Simulation summary

We ran a constant relaxation time in r2SCAN with spin-orbit coupling on LiCaSb (space group Pnma, No. 62) (temperature: 300, doping: 20) and found that its CRTA Seebeck coefficient α at an n-type carrier density of 10²⁰ cm⁻³ and 300 K is -155 μV K⁻¹ and its constant-relaxation-time thermoelectric power for 10²⁰ holes/cm³ at room temperature is 62 μV K⁻¹.